DFT results

Q: What does r2SCAN give for LiSb3O4Cl2 (space group Amm2) (+2% equibiaxial strain in (100))?
A: The lowest optical phonon at the zone centre (negative if imaginary) is 66.75 cm⁻¹.

Task: estimate the r2SCAN result for Ru5Mo (space group P-62m).
Answer: lowest optical phonon at the zone centre (negative if imaginary) 162.7 cm⁻¹

Task: estimate the rVV10 result for Zr2WS2Se4 (space group P3m1).
Answer: lowest optical phonon at the zone centre (negative if imaginary) 22.88 cm⁻¹

Q: What does PBEsol give for RbBe2BO3F2 (space group R32)?
A: The lowest optical phonon at the zone centre (negative if imaginary) is 72.87 cm⁻¹, the mean lattice thermal conductivity at 300 K is 3.378 W/(m K), the lattice thermal conductivity across the c axis at 300 K is 4.559 W/(m K), the lattice thermal conductivity along the c axis at 300 K is 1.016 W/(m K) and the mean lattice thermal conductivity at 300 K with a single isotope of each element is 3.402 W/(m K).

Q: What does HISS give for In2YCsBr6 (space group R3)?
A: The lowest optical phonon at the zone centre (negative if imaginary) is 29.89 cm⁻¹.

Task: estimate the PBEsol result for ZnAgLi2Ba (space group I4mm).
Answer: lowest optical phonon at the zone centre (negative if imaginary) 80.73 cm⁻¹

Q: What does PBEsol give for GaRhRuGe (space group F-43m)?
A: The lowest optical phonon at the zone centre (negative if imaginary) is 175.5 cm⁻¹, the electron-phonon coupling constant λ is 0.149 and the electrons' mean free path at 300 K is 16.59 nm.

Task: estimate the r2SCAN result for Ba2BiTaO6 (space group R-3).
Answer: lowest optical phonon at the zone centre (negative if imaginary) 24.91 cm⁻¹, mean electronic relative permittivity 5.135, long-wavelength refractive index (mean over directions) 2.266 and birefringence (extraordinary less ordinary index) -0.022

Task: estimate the PBEsol result for Sc5LaN6 (space group P-3m1).
Answer: lowest optical phonon at the zone centre (negative if imaginary) 53.03 cm⁻¹

Q: What does r2SCAN give for FeMn2CrTi2 (space group C2/m) (remark: doubtful)?
A: The lowest optical phonon at the zone centre (negative if imaginary) is 172.9 cm⁻¹.

Q: What does MACE-MPA-0+D3(BJ) (machine-learned potential) give for Rb2Cu2SSe (space group Amm2)?
A: The lowest optical phonon at the zone centre (negative if imaginary) is 32.79 cm⁻¹.

Task: estimate the HSE06 result for Cu3AsS4 (space group P-43m) (+1.6% equibiaxial strain in (001)).
Answer: lowest optical phonon at the zone centre (negative if imaginary) 65.38 cm⁻¹

Q: What does HSEsol give for SnPtLa (space group P-6m2) (-3.6% equibiaxial strain in (11-20))?
A: The lowest optical phonon at the zone centre (negative if imaginary) is 91.93 cm⁻¹.

Q: What does vdW-DF-cx give for chalcopyrite CuBSe2 (-4.5% equibiaxial strain in (100))?
A: The lowest optical phonon at the zone centre (negative if imaginary) is 12.06 cm⁻¹.

Task: estimate the PET-OMAD-S (machine-learned potential) result for YC (space group R-3m) (in the unit cell of YB).
Answer: lowest optical phonon at the zone centre (negative if imaginary) -678.1 cm⁻¹

Q: What does LDA give for AgKC2 (space group P4/mmm) (-0.75% equibiaxial strain in (110))?
A: The lowest optical phonon at the zone centre (negative if imaginary) is 62.00 cm⁻¹.

Task: estimate the PET-OMat-S (machine-learned potential) result for CoNi3Ga4Ge4 (space group I-42m) (-1.2% uniaxial strain along [110]).
Answer: lowest optical phonon at the zone centre (negative if imaginary) 84.66 cm⁻¹

Q: What does SevenNet-0+D3(BJ) (machine-learned potential) give for AlInO3 (space group R3m)?
A: The lowest optical phonon at the zone centre (negative if imaginary) is 170.8 cm⁻¹.

Q: What does r2SCAN give for BaSi2 (space group P4332) ((111)-plane biaxial strain: +2%, cell clamped out of plane)?
A: The lowest optical phonon at the zone centre (negative if imaginary) is 53.36 cm⁻¹.

Task: estimate the r2SCAN result for AuKRbAs (space group Ama2).
Answer: lowest optical phonon at the zone centre (negative if imaginary) 42.22 cm⁻¹

Q: What does r2SCAN+D3(BJ) give for SnTiS2Se2 (space group Pm) (pressurized to 2 GPa)?
A: The lowest optical phonon at the zone centre (negative if imaginary) is 46.74 cm⁻¹.

Task: estimate the PET-OMat-S (machine-learned potential) result for Zn4CdSe2Te3 (space group R3m) (under uniaxial strain of -1% in the [1-100] direction).
Answer: lowest optical phonon at the zone centre (negative if imaginary) 20.39 cm⁻¹

Q: What does r2SCAN give for Pb3SnS3Se (space group R3m)?
A: The lowest optical phonon at the zone centre (negative if imaginary) is -44.08 cm⁻¹.

Q: What does PBEsol give for Ir2Si3 (space group P63/mmc)?
A: The lowest optical phonon at the zone centre (negative if imaginary) is 63.55 cm⁻¹.

Task: estimate the PBEsol result for ReWTa2P4 (space group P-6m2).
Answer: lowest optical phonon at the zone centre (negative if imaginary) 98.36 cm⁻¹, resistivity from phonons at 300 K (in the basal plane) 22.66 μΩ cm, resistivity from phonons at 300 K (along c) 29.40 μΩ cm, electron-phonon coupling constant λ 0.328 and electrons' mean free path at 300 K 6.839 nm

Q: What does PET-OMat-S (machine-learned potential) give for SnRuLu (space group P4/nmm)?
A: The lowest optical phonon at the zone centre (negative if imaginary) is 73.48 cm⁻¹.

Task: estimate the PET-OMAD-S (machine-learned potential) result for Al2PtSc6 (space group P-62m).
Answer: lowest optical phonon at the zone centre (negative if imaginary) 81.07 cm⁻¹

Task: estimate the PBEsol result for InSc3LaN5 (space group Imm2).
Answer: lowest optical phonon at the zone centre (negative if imaginary) 40.60 cm⁻¹

Q: What does PET-MAD-S 1.6 (machine-learned potential) give for AlInPSb (space group Pmm2)?
A: The lowest optical phonon at the zone centre (negative if imaginary) is 36.35 cm⁻¹.

Task: estimate the MACE-MPA-0 (machine-learned potential) result for Zn2Co2Ge (space group P-3m1).
Answer: lowest optical phonon at the zone centre (negative if imaginary) 114.3 cm⁻¹

Q: What does r2SCAN give for RbCl2 (space group I4/mmm) (on the lattice of CsCl2)?
A: The lowest optical phonon at the zone centre (negative if imaginary) is 24.15 cm⁻¹, the mean electronic relative permittivity is 2.642, the long-wavelength refractive index (mean over directions) is 1.625 and the birefringence (extraordinary less ordinary index) is 0.579.

Q: What does HSE06 give for FeGa2Te4 (space group P-42m) (remark: not the ground state)?
A: The lowest optical phonon at the zone centre (negative if imaginary) is 57.06 cm⁻¹.